DFT results

| Formula | Space group | Functional | Elastic tensor component C11 [GPa] | Elastic tensor component C12 [GPa] | Elastic tensor component C13 [GPa] | Elastic tensor component C22 [GPa] | Elastic tensor component C23 [GPa] | Elastic tensor component C33 [GPa] |
|---|---|---|---|---|---|---|---|---|
| Ag₂Ca₃Sr₄ | C2/m, no. 12 | r²SCAN | 27.8 | 13.5 | 13.6 | 26.9 | 15.1 | 26.0 |